Computed values

Q: What does RPBE//rev-vdW-DF2 give for (CH3)2NNH2* → N(CH3)2* + NH2* on NH/Mo(110) (NH precoverage = 10.7 nm⁻²) (1.12 nm² cell) (remark: it binds differently on the clean surface; further bonds break past the saddle)?
A: The transition-state energy relative to that on the clean surface, both referenced to the gas phase is 1.50 eV.

Q: What does RPBE//rev-vdW-DF2 give for the reaction IrF6* + B* → IrF5* + BF* on Ir(211) precovered with 3.7 B per nm² (1.09 nm² cell) (remark: the barrier may be too high, as the path starts above the reactants' lowest state; the clean surface's value is doubtful; it binds differently on the clean surface)?
A: The transition-state energy relative to that on the clean surface, both referenced to the gas phase is -0.44 eV.

Task: estimate the RPBE//rev-vdW-DF2 result for Ni(iPr-amd)2* → Ni(CH3CH(CH3)NC(CH3)NC(CH3)CH3)(iPr-amd)* + H* on Al/Ni-terminated NiAl(110) in the presence of 1.8 preadsorbed CH3CH(CH2)CH3 per nm² (1.64 nm² cell, iPr-amd: N,N'-diisopropylacetamidinate) (remark: the clean surface was searched harder than the layer; it binds differently on the clean surface).
Answer: transition-state energy relative to that on the clean surface, both referenced to the gas phase 1.28 eV

Task: estimate the RPBE//rev-vdW-DF2 result for the reaction Ru(Me-amd)2(CO)2* → Ru(Me-amd)2(CO)* + CO* on Ru(0001) precovered with 15.7 Zn per nm² (1.59 nm² cell, Me-amd: N,N'-dimethylacetamidinate) (remark: the clean surface was searched harder than the layer; it binds differently on the clean surface).
Answer: transition-state energy relative to that on the clean surface, both referenced to the gas phase 3.43 eV

Task: estimate the optB88-vdW//rev-vdW-DF2 result for the elementary step SiH3N(CH3)2* → SiH2N(CH3)2* + H* on the Ni/Si-terminated NiSi(111) surface precovered by 1.9 acac nm⁻² (1.54 nm² cell, acac: acetylacetonate) (remark: the same calculation in rev-vdW-DF2 missed its lab check on clean surfaces' barriers; the saddle has no imaginary mode on a rigid slab; it binds differently on the clean surface; the clean surface's cell may differ in width; the clean surface's value is doubtful).
Answer: transition-state energy relative to that on the clean surface, both referenced to the gas phase 0.84 eV

Task: estimate the optB88-vdW//rev-vdW-DF2 result for the reaction Rh(CH2CHCHCH2)(Cp)* → Rh(cyclo[CCHCHCHCH])(CH2CHCHCH2)* + H* on Rh(211) precovered with 7.9 NH per nm² (1.78 nm² cell) (remark: the same calculation in rev-vdW-DF2 missed its lab check on clean surfaces' barriers; it binds differently on the clean surface).
Answer: transition-state energy relative to that on the clean surface, both referenced to the gas phase 2.93 eV

Q: What does rev-vdW-DF2 give for the reaction WOF4* + Si* → WOF3* + SiF* on Si-terminated tetragonal WSi2(112) precovered with 12.9 O per nm² (1.24 nm² cell) (remark: this method missed its lab check on clean surfaces' barriers; the barrier may be too high, as the path starts above the reactants' lowest state; the surface itself rearranges; the layer rearranges into a higher form than its reference, and a lower one may exist; may include a further rebuilding of the surface; the clean surface was searched harder than the layer; it binds differently on the clean surface)?
A: The transition-state energy relative to that on the clean surface, both referenced to the gas phase is 3.23 eV.

Task: estimate the optB88-vdW//rev-vdW-DF2 result for TaBr5* → TaBr4* + Br* on Si-terminated TaSi2(10-12) with 6.5 Br nm⁻² preadsorbed (1.53 nm² cell) (remark: the same calculation in rev-vdW-DF2 missed its lab check on clean surfaces' barriers; the clean surface was searched harder than the layer; only an estimate, as no saddle converged; it binds differently on the clean surface).
Answer: transition-state energy relative to that on the clean surface, both referenced to the gas phase 2.64 eV

Q: What does r2SCAN+rVV10//rev-vdW-DF2 give for the reaction SiH3CH3* → SiH2CH3* + H* on Si-terminated NbSi2(10-12) precovered with 6.5 Br per nm² (1.53 nm² cell) (remark: the same calculation in rev-vdW-DF2 missed its lab check on clean surfaces' barriers; the surface itself rearranges; it binds differently on the clean surface)?
A: The transition-state energy relative to that on the clean surface, both referenced to the gas phase is 1.38 eV.

Q: What does r2SCAN+rVV10//rev-vdW-DF2 give for the reaction Si2H6* → 2 SiH3* on Ni-terminated δ-Ni2Si(100) (axes b < a < c) precovered with 5.7 Cl per nm² (1.05 nm² cell) (remark: the same calculation in rev-vdW-DF2 missed its lab check on clean surfaces' barriers; a lower path, on which other bonds change too, may exist; the clean surface was searched harder than the layer)?
A: The transition-state energy relative to that on the clean surface, both referenced to the gas phase is 1.57 eV.

Task: estimate the RPBE//rev-vdW-DF2 result for the reaction Si2Cl6* → 2 SiCl3* on Co/Si-terminated CoSi(100) precovered with 1.9 (Cp) per nm² (1.56 nm² cell) (remark: the barrier may be far too high, as the path may not begin at the reactant's lowest pose; the clean surface's value is doubtful; the clean surface's cell may differ in width).
Answer: transition-state energy relative to that on the clean surface, both referenced to the gas phase 1.62 eV

Q: What does optB88-vdW//rev-vdW-DF2 give for the reaction AlH3(N(CH3)3)* → AlH2(N(CH3)3)* + H* on Al-terminated Al3Ta(110) precovered with 17.2 Al per nm² (1.4 nm² cell) (remark: the same calculation in rev-vdW-DF2 missed its lab check on clean surfaces' barriers; the clean surface's value is doubtful)?
A: The transition-state energy relative to that on the clean surface, both referenced to the gas phase is 0.97 eV.

Task: estimate the rev-vdW-DF2 result for the elementary step RhCl(CO)2* → Rh(CO)2* + Cl* on RhAl(110) (Al/Rh termination, Rh precoverage 15.8 nm⁻²) (1.01 nm² cell) (remark: this method missed its lab check on clean surfaces' barriers; the clean surface's value is doubtful).
Answer: transition-state energy relative to that on the clean surface, both referenced to the gas phase -0.78 eV

Q: What does optB88-vdW//rev-vdW-DF2 give for the reaction HI* → H* + I* on Si-terminated PtSi(011) (axes b < a < c) precovered with 6.3 I per nm² (1.58 nm² cell) (remark: the same calculation in rev-vdW-DF2 missed its lab check on clean surfaces' barriers; the surface itself rearranges; the clean surface's value is doubtful)?
A: The transition-state energy relative to that on the clean surface, both referenced to the gas phase is 0.96 eV.

Q: What does r2SCAN+rVV10//rev-vdW-DF2 give for the reaction Co(tmeda)Cl2* → Co(CH3N(CH3)CH2CHN(CH3)CH3)Cl2* + H* on Si-terminated CoSi2(111) precovered with 8.1 H per nm² (1.49 nm² cell, tmeda: tetramethylethylenediamine) (remark: the same calculation in rev-vdW-DF2 missed its lab check on clean surfaces' barriers; the layer has a lower arrangement that the search missed; the barrier may be too low, as DFT didn't follow the whole path; the clean surface was searched harder than the layer; the clean surface's value is doubtful)?
A: The transition-state energy relative to that on the clean surface, both referenced to the gas phase is 0.74 eV.

Q: What does optB88-vdW//rev-vdW-DF2 give for the reaction Sc(N(CH3)2)3* → Sc(CH3NCH2)(N(CH3)2)2* + H* on Al/Sc-terminated Al3Sc(111) precovered with 3.4 CH3CH(CH2)CH3 per nm² (2.03 nm² cell) (remark: the same calculation in rev-vdW-DF2 missed its lab check on clean surfaces' barriers; it binds differently on the clean surface)?
A: The transition-state energy relative to that on the clean surface, both referenced to the gas phase is 2.57 eV.

Q: What does RPBE//rev-vdW-DF2 give for the reaction CH3* → CH2* + H* on Si-terminated C54-TiSi2(111) precovered with 10.3 CH3 per nm² (1.36 nm² cell) (remark: the layer has a lower arrangement that the search missed; the surface itself rearranges; counts from the reactant's rearranged layer; may include a further rebuilding of the surface)?
A: The transition-state energy relative to that on the clean surface, both referenced to the gas phase is 1.28 eV.

Task: estimate the RPBE//rev-vdW-DF2 result for the reaction SiH3N(CH3)2* → N(CH3)2* + SiH3* on Si-terminated IrSi(011) (axes b < a < c) precovered with 5.1 F per nm² (1.57 nm² cell) (remark: the surface itself rearranges; only an estimate, as no saddle converged; the clean surface's value is doubtful).
Answer: transition-state energy relative to that on the clean surface, both referenced to the gas phase 1.25 eV